Simulation summary

Mn_Si in 4H-silicon carbide (space group P6₃mc) (4H polytype, charge -2, spin 5/2, on the hexagonal site of Si, about C3v symmetry, nucleus: C with 4 Si at 1.86 to 1.90 Å, 4.78 Å from the atom with the most spin, mean of 9 alike) was studied in HSE06, where its principal ¹³C hyperfine value (smallest in size) equals 1.53 MHz, its principal ¹³C hyperfine value (middle in size) equals 1.53 MHz, its principal ¹³C hyperfine value (largest in size) equals 2.49 MHz and its core-polarization part of the isotropic ¹³C hyperfine coupling equals -0.13 MHz.